DFT results

perovskite-phase SrTiO<sub>3</sub> with Hf occupying 1 of the Ti sites in 4 formula units, biaxially strained (001) film, ε = -2%, space group P4, pseudo-cubic frame with a ≤ b
functional: PBEsol on r²SCAN+rVV10 geometries
remark: not checked against measurements; for one orientation of the dopants
mean Born effective charge of Sr along a: 2.48 e
mean Born effective charge of Sr along b: 2.48 e
mean Born effective charge of Sr along c: 2.65 e
mean Born effective charge of Hf along a: 6.40 e
mean Born effective charge of Hf along b: 6.40 e
mean Born effective charge of Hf along c: 6.30 e

gaseous B(NH2)2, name: diamidoboron
functional: ωB97M-V//ωB97X-D3(BJ)
change in the cation's energy on relaxing from the neutral's geometry: -2.01 eV